compound; symmetry; case; theory; νH
Rh3TaB; Pm-3m; in the HfRh3B lattice; r2SCAN meta-GGA; 0.443